First-principles data

- hydroxylated monoclinic HfO2(001) surface (7.6 bridging OH/nm²), F atom (in C4HF6; bonded to C; F-C 1.30 Å; one of 2 alike) of reacted hexafluorobutadiene (turned into C4HF6 (with H from the slab, on Hf and O)), at a coverage of 0.95/nm²: PBEsol ΔSCF on r2SCAN+rVV10 geometries (remark: not checked against measurements; other products may be lower) F 1s CLS relative to the F atom bonded to C in gas-phase C4F6, d(F–C) 1.31 Å -0.68 eV